DFT results

formula; symmetry; case; functional; remark; result
Sc5AlN6; Cmmm; -; PET-OMat-S (machine-learned potential); -; lowest optical phonon at the zone centre (negative if imaginary) -91.25 cm⁻¹
Ti5Ga; Cmmm; +3% strain along the [001] axis, no transverse cell relaxation; GGA-PBEsol; -; computed band gap 0.00 eV
LaSc2In3; P4/mmm; -; PBEsol+SOC; -; density of states within about 0.2 eV of the Fermi level 0.636 states/eV per atom
BaRh3Sn2; P6/mmm; -; HISS; -; computed band gap 0.00 eV
Mg3Ag2In; P4/mmm; -; MACE-MPA-0 (machine-learned potential); -; formation energy -0.20 eV/atom
SrBa2Br5Cl; Cm; -; MS1; doubtful; electron effective mass 0.85 m_e
BaSnTe2; R-3m; -; HLE17; doubtful; hole mass (harmonic mean over directions) 0.434 m_e
YPtAuAg; F222; -; GGA-PBEsol; -; volume 18.1 Å³/atom